Computed values

Crystal	Case	Method	Remark	Effective coordination number in cation layer 1, counted from the positively polarized surface	Effective coordination number in cation layer 2, counted from the positively polarized surface	Effective coordination number in cation layer 3, counted from the positively polarized surface	Effective coordination number in cation layer 4, counted from the positively polarized surface	Effective coordination number in cation layer 5, counted from the positively polarized surface	Effective coordination number in cation layer 6, counted from the positively polarized surface
unsupported 8-cation-layer (011) slab cleaved from ferroelectric o-ZrO2 (Pca21)	ε_biaxial = +3%, 1 OH⁻(ads) on P+ and 1 H⁺(ads) on P− per cell of area 40 Å², polar axis ∥ [001]	r2SCAN+rVV10	not checked against measurements	5.5	6.4	6.6	6.4	6.3	6.3